## rhombohedral Zr3N2 [R-3c], (11-20) surface
r²SCAN results
surface energy σ: 2.4 J/m²

## trigonal Ca2ZrN2 [P-3m1]
r²SCAN results
300 K resistivity of 8-nm-wide square nanowires calculated with the r²SCAN functional: 21.7 μΩ·cm

## CuAu-I-type platinum manganese
revTPSS results
formation energy: -0.5 eV per atom

## orthorhombic strontium orthostannate [Cmce]
r²SCAN results
optical dielectric constant calculated with r2SCAN: 3.63

## orthorhombic cesium selenide [Pnma], (112) surface
r2SCAN+rVV10 results
surface energy σ: 0.3 J/m²

## NiSb2O4 [P42/mbc]
r2SCAN+U results
B0: 65 GPa

## cubic Hf2Ir6B [Fm-3m]
PBEsol with the coupling to phonons results
electronic specific heat coefficient γ: 9.03 mJ/(mol K²)

## monoclinic Ir3Si5 [P21/c]
r²SCAN results
Λ at κ_cum/κL = 0.5 (r2SCAN phonon BTE, 300 K): 125.8 nm
4-phonon to total scattering rate ratio for heat-carrying modes (phonon BTE, r2SCAN, 300 K): 1.7 %

## hexagonal tantalum diboride
revTPSS results
formation energy: -0.7 eV per atom
measured: formation enthalpy -50.2 kcal/mol

## hexagonal Ta2Fe3Ge [P63/mmc], (10-13) surface
r²SCAN results
surface energy σ: 2.7 J/m²

## monoclinic C8N2F4 [C2], (310) surface
r2SCAN+rVV10 results
surface energy σ: 0.1 J/m²

## alpha-SrSiO3 [C2/c], temperature: 300, mass of: Sr, mass: 40.1
Boltzmann equation in the hybrid HSE06, with Sr's mass set to 40.1 results
relative coherence contribution to the lattice thermal conductivity at 300 K (BTE, HSE06, mass of one element modified): 16.32 %
relative contribution of four-phonon processes to the scattering of heat-carrying modes at 300 K, from the HSE06 Boltzmann transport equation with the atomic mass of one element modified: 8.9 %
50% heat accumulation mean free path Λ50 at 300 K from the Boltzmann transport equation (HSE06, mass substitution on one element): 24.1 nm
κL along a at 300 K (HSE06 BTE, one element's mass changed): 2.57 W/(m K)
b-axis lattice thermal conductivity κ_lat at 300 K with mass substitution on one element (HSE06, phonon BTE): 2.49 W/(m K)
c-axis κL at 300 K (HSE06, phonon BTE, one element's mass modified): 3.14 W/(m K)

## monoclinic Li4Co3Sn3Nb2O16 [Cm]
r2SCAN+U, with HSE06's ε∞ results
wavenumber of the highest vibrational mode at the Brillouin zone center with TO–LO splitting: 807 1/cm

## tetragonal RaMnPF [P4/nmm]
r²SCAN results
magnetic moment: 0.0 μ_B/atom

## orthorhombic Li5Ga6 [Cmmm], (010) surface
r²SCAN results
surface energy σ: 0.5 J/m²

## orthorhombic BaCuScS3 [Cmcm]
an optimally tuned hybrid (PBE-based) results
tuned short-range exact-exchange admixture: 29.7 %
WF spread Ω for the orbital used to tune the hybrid: 2.45 Å²

## tetragonal Th2NiC2 [I4/mmm]
r²SCAN results
density ρ: 10.39 g/cm^3
energy relative to competing phases: -56 meV per atom
cohesive energy per atom: 6.82 eV per atom
DOS at EF: 0.26 per eV per atom

## orthorhombic Hf2CuGe4 [Cmcm], (101) surface
r2SCAN+rVV10 results
surface energy σ: 1.8 J/m²

## tetragonal BaLa8Ir5 [I4/m]
r²SCAN results
magnetic moment: 0.0 μ_B/atom

## Ti [Fm-3m]
r²SCAN results
formation energy: 0.1 eV per atom

## zirconium carbosulfide MAX phase, (0001) surface
PBEsol results
work function: 5.1 eV

## Rb2TiSi3O9 [P63/m], temperature: 300
HSE06 results
HSE06 κph(300 K) along the crystallographic c axis from the Peierls–Boltzmann equation: 3.23 W/(m K)

## triclinic NbV2O6 [P1]
r2SCAN+U results
remark: without LO-TO splitting
highest-frequency Γ mode without LO–TO splitting: 810 1/cm

## orthorhombic AgMg2InS4 [Pmn21], (110) surface
r2SCAN+rVV10 results
ionization potential: 6.1 eV

## cubic Tb2Rh6Si [Fm-3m], (311) surface
r²SCAN results
surface energy σ: 2.1 J/m²

## orthorhombic La2Pt8As [Amm2]
anisotropic Eliashberg theory in PBEsol results
anisotropic Eliashberg Tc: 0.0 K

## monoclinic Fe3Ir8 [C2/m]
Meep, on r2SCAN results
wire-grid polarizer extinction ratio at 365 nm: 34.4 dB
365 nm transmittance as a wire-grid polarizer: 73 %

## tetragonal La10Sn4O3 [I4/mmm]
PBEsol results
shear modulus μ: 31 GPa
E: 81 GPa

## Cs3VF8 [Cm]
r2SCAN+U results
density ρ: 4.15 g/cm^3
energy relative to competing phases: 31 meV per atom

## cubic NaSr4B3N6 [Im-3m]
r²SCAN results
magnetic moment: 0.0 μ_B/atom

## trigonal CaSiTeO6 [P312], temperature: 300
PBEsol results
κL along the c axis at 300 K from the phonon BTE with PBEsol: 5.47 W/(m K)

## orthorhombic HfZrTi2P2 [Pmc21]
r²SCAN results
density ρ: 7.27 g/cm^3
energy relative to competing phases: 1 meV per atom
cohesive energy per atom: 5.95 eV per atom
DOS at EF: 0.73 per eV per atom